Simulation summary

inverse perovskite TlCa3N / r²SCAN / mean atomic volume: 23.8 Å^3/atom
orthorhombic V2ScB4 (space group Immm) / r²SCAN / mean atomic volume: 9.3 Å^3/atom
triclinic Mn3F8 (space group P-1) / r²SCAN / mean atomic volume: 13.3 Å^3/atom
tetragonal Na5RbO3 (space group P4/nmm) / r²SCAN / mean atomic volume: 15.1 Å^3/atom
monoclinic AuNaO2 (space group C2/m) / r²SCANh / mean atomic volume: 13.2 Å^3/atom
orthorhombic PtYSi (space group Pnma) / r²SCAN / mean atomic volume: 18.6 Å^3/atom
TlEuSe2 (space group R-3m) / r²SCAN+rVV10 / mean atomic volume: 29.4 Å^3/atom
rhombohedral SrLi2Na2P2 (space group R-3m) / r²SCAN / mean atomic volume: 20.9 Å^3/atom